HSE06 predicts that a Ge dangling bond with three Ge back-bonds in the near-interface region of Ge(001) covered by GeO₂ (0.9 Å into the Ge from interface 1, total charge 0, reaction: Ge-H + HF → Ge-F + H2) (remark: one path at one site in one model; may include a change elsewhere in the stack; not checked against measurements) has an energy of the initial state with respect to a lone neutral passivated site and a free HF molecule of 0.01 eV, a transition state (TS) energy with the non-interacting neutral passivated defect and HF gas molecule as the reference of 1.78 eV, a final-state energy relative to the isolated neutral passivated site and gas-phase HF of 0.33 eV and a total-energy change from separated reactants to separated products of 0.16 eV.
r2SCAN-D4//ωB97X-D3(BJ) predicts that the gas-phase dissociative ionization e⁻ + InH3(PMe3) → InH3 + PMe3⁺ + 2 e⁻ (remark: not checked against measurements) has a thermochemical reaction threshold ΔE(0 K) of 8.45 eV.
B2GP-PLYP-D3(BJ)//ωB97X-D3(BJ) predicts that the electron-induced dipolar dissociation of gaseous SnF₄(PH₃) into F⁻ and SnF₃(PH₃)⁺ (remark: not checked against measurements) has a thermochemical reaction threshold ΔE(0 K) of 8.94 eV.
scalar-relativistic PBE0 gives an isolated pair of neutral Kr and Pd atoms (lowest electronic state found, classical scattering by the repulsive part of the potential, by centre-of-mass energy) (remark: not checked against measurements) a transport cross-section σ_tr at E = 100 eV of 4.62 Å², a transport cross-section σ_tr at E = 300 eV of 3.00 Å², a transport cross-section σ_tr at E = 1000 eV of 1.69 Å² and a transport cross-section σ_tr at E = 3000 eV of 0.880 Å².
RPBE//rev-vdW-DF2 gives the reaction TiF4* → TiF3* + F* on Si-terminated C54-TiSi2(111) precovered with 17.6 Ti per nm² (1.36 nm² cell) (remark: the saddle has no imaginary mode on a rigid slab) a transition-state energy relative to the gas-phase reactant of -3.26 eV.
binary-encounter-Bethe (BEB) theory on Hartree-Fock orbitals with an ωB97M-V threshold gives gaseous SiH2FCl (name: chlorofluorosilane) (remark: not checked against measurements) a total ionisation cross section σ_ion for 12 eV electrons of 0.00795 Å², a total ionisation cross section σ_ion for 15 eV electrons of 0.510 Å², a total ionisation cross section σ_ion for 20 eV electrons of 2.01 Å², a total ionisation cross section σ_ion for 30 eV electrons of 4.45 Å², a total ionisation cross section σ_ion for 50 eV electrons of 6.54 Å² and a total ionisation cross section σ_ion for 70 eV electrons of 7.07 Å².
CCSD(T)//ωB97X-D3(BJ) gives gaseous SiF3(OiPr) (name: trifluoro(isopropoxy)silane) (remark: not checked against measurements; the ion is at best metastable) a vertical detachment energy of the anion of 1.88 eV.
r2SCAN-D4//ωB97X-D3(BJ) gives the gas-phase dissociative electron attachment e⁻ + Hf(NMe2)3(OH) → Hf(NMe2)3 + OH⁻ (remark: not checked against measurements) a thermochemical reaction threshold ΔE(0 K) of 4.02 eV.
r2SCAN ΔSCF on r2SCAN+rVV10 geometries predicts that an N atom (bonded to 2 C and Si) of intact adsorbed SiH3(NiPr2) on (110) surface of molybdenum with a 2×1 superstructure of oxygen in threefold hollows at half-monolayer coverage (coverage 0.89 per nm²) (remark: not checked against measurements; at best metastable, as a reacted form is lower) has an initial-state part of the N 1s shift (relative to N bonded to 2 C and Si in gaseous SiH3(NiPr2), after adding the adsorbate-free surface's work function) of 1.42 eV.
HSE06 on r2SCAN+rVV10 geometries predicts that a free-standing ZrO₂ slab (parent phase: non-polar orthorhombic Pbcn, orientation: (111), cation layers: 3) (indexed on a 5.0 × 5.6 × 5.2 Å cell, bare) (remark: not checked against measurements; the Pbcn crystal isn't quite a minimum; the film left that phase as it relaxed, and what it became depends on the search) has a surface excess energy per unit area relative to the parent crystal, averaged over both sides of 1.106 J m-2, an E − E(bulk monoclinic P21/c) of 666.7 meV per cation and a magnitude of the vacuum potential step across the slab of 0.00 eV.
r2SCAN on HSE06 geometries gives P on Si's site next to a vacancy of N in β-Si3N4 (P63/m) (charge -3, spin 1/2, on the N site with 3 Si at a mean 1.74 Å, about Cs symmetry) (remark: its atoms moved far from the named sites) a total spin-up minus spin-down population of the N atoms of 0.34 electrons, a total spin-up minus spin-down population of the P atoms of 0.53 electrons and a total spin-up minus spin-down population of the Si atoms of 0.13 electrons.
r²SCAN predicts that a Ga atom (bonded to 4 O; 3.36 Å from the defect) at interstitial H (charge -1; as a hydroxyl; nearest metals Zn at 2.3 Å, Zn at 2.4 Å, Ga at 3.0 Å, In at 3.0 Å and Zn at 3.0 Å) in low-density a-InGaZnO₄ (ρ = 5.53 g/cm³) (remark: not checked against measurements; a learned potential made the glass; metals trap two of the electrons, and in HSE06 such forms are almost never as stable as charge +1; includes a lasting rearrangement of the glass; without the cell's charged background, about 0.2 eV higher per unit of positive charge; with the core hole its sign may differ) has an initial-state Ga 1s core-level shift (CLS) from the mean Ga binding energy in the defect-free film of 0.13 eV and an initial-state gallium 1s core-electron binding energy minus that of the same atom without the defect of -0.21 eV.
LAK on r2SCAN geometries predicts that an O atom (of a hydroxyl; neighbours Ga at 1.96 Å (which has 4 O), Ga at 2.15 Å (6 O), Ga at 2.25 Å (5 O); H at 0.979 Å; 0.98 Å from the defect) at interstitial H (charge +1; as a hydroxyl; nearest metals Ga at 2.5 Å, Ga at 2.7 Å, Ga at 2.8 Å, Ga at 2.8 Å and Ga at 2.8 Å) in a-Ga₂O₃ (remark: such values missed their lab check; a learned potential made the glass) has a ¹⁷O C_Q of -5.53 MHz and an EFG tensor asymmetry of 0.41.
rev-vdW-DF2//r2SCAN+rVV10 gives HfCl4 adsorbed on a full inhibitor layer of (dimethylamino)trimethylsilane (bound by SiMe3(NMe2) + H* → SiC3H9* + C2H7N; 2.7 per nm²), less one molecule per cell, on amorphous WO₃ with an OH density of 4.1 nm⁻², as a model of native W oxide (1.46 nm² cell) (remark: not checked against measurements; one patch of a glass that a learned potential made) an adsorption energy of the intact molecule, negative when bound of -0.94 eV.
PBEsol gives an anatase cell of 8 TiO₂ units with 2 La and 1 Mo occupying Ti positions (lowest arrangement found, stress-free, space group P1, the ideal anatase cell's axes a ≤ b) (remark: not checked against measurements; the anatase cell is probably only metastable; the anatase cell is partly reconstructed; the cell is polar, so this may be a frozen ferroelectric's response; includes local shifts around the defects) an ionic polarisation using formal charges of 9.1 μC/cm².
CCSD(T)//ωB97X-D3(BJ) gives the gas-phase dissociative electron attachment e⁻ + Hmmp → mmp + H⁻ (parent molecule: 1-methoxy-2-methyl-2-propanol, mmp: 1-methoxy-2-methyl-2-propoxyl radical) (remark: not checked against measurements) a thermochemical reaction threshold ΔE(0 K) of 3.85 eV.
optB88-vdW//rev-vdW-DF2 predicts that the reaction CH3O* → CH3* + O* on Si-terminated MnP-type RhSi(011) (axes b < a < c) (remark: not checked against measurements) has a Δ_rE for separately adsorbed species of 0.10 eV.
PBEsol gives Ru (Fm3̄m) (in tension along [100], other stresses relaxed) (remark: past the first instability in r2SCAN) a true stress in tension at 7.5% strain of 25.4 GPa, a true stress in tension at 10% strain of 32.6 GPa, a true stress in tension at 12.5% strain of 39.0 GPa, a true stress in tension at 15% strain of 44.3 GPa, a true stress in tension at 17.5% strain of 48.2 GPa and a true stress in tension at 20% strain of 50.6 GPa.
LAK on r2SCAN geometries predicts that a Ga atom (neighbours O at 1.84, 1.90, 1.94, 1.96 and 2.03 Å; nearest metal Ga at 2.92 Å; 2.51 Å from the defect) at interstitial H (charge +1; as a hydroxyl; nearest metals Ga at 2.5 Å, Ga at 2.5 Å, Ga at 2.7 Å, Ga at 2.7 Å and Ga at 2.8 Å) in a-InGaZnO (In:Ga:Zn = 1:4:1) (remark: such values missed their lab check; a learned potential made the glass) has a C_Q(⁷¹Ga) of 16.5 MHz and an EFG tensor asymmetry of 0.08.
transition-state theory on optB88-vdW//r2SCAN+rVV10 gives the reaction MoOCl4 → MoOCl3* + Cl* at a full inhibitor layer of pyridine (bound by pyridine → C5H4N* + ½ H2; 4.7 per nm²) on bare W(110) slab (1.48 nm² cell, gas at 10 Pa) (remark: not checked against measurements; each molecule is taken to wait as the bound ion; the adsorbed precursor is ionized, so this holds only at about one per cell; the inhibitors move aside, over an unknown barrier; with estimated vibrations) a log10 of the one-way (forward) rate per site in s⁻¹ at 400 °C, with no reverse reaction of 2.6.
ωB97M-V//ωB97X-D3(BJ) gives gaseous GaMeI2 (name: diiodo(methyl)gallium) (remark: not checked against measurements; probably a little low, as the bonds to iodine come out too short) a vertical electron affinity of 0.08 eV and a vertical detachment energy of the anion of 2.46 eV.
HISS gives a-InGaZnO (In:Ga:Zn = 5:1:3) with one O atom replaced by Cl (at an O site originally bonded to Zn at 2.10 Å, In at 2.10 Å, In at 2.12 Å, In at 2.33 Å, Fermi level at the conduction band minimum, against ½Cl2 and ½O2) (remark: a learned potential made the glass; not checked against measurements; one site in one model) a formation energy at charge +1 of 1.79 eV.
r²SCAN predicts that Sc,F-codoped t-ZrO₂ (P42/nmc) with 3.12% Sc on the cation sublattice and 1.56% F on the anion sublattice (stress-free, one quasi-random Zr31ScO63F cell) (remark: not checked against measurements) has a mean electronic dielectric constant of 5.03.
r2SCAN-D4//ωB97X-D3(BJ) gives the dissociative attachment process e + GeF₂Cl₂ → F + GeFCl₂⁻ in the gas phase (remark: not checked against measurements) a thermochemical reaction threshold ΔE(0 K) of 1.37 eV.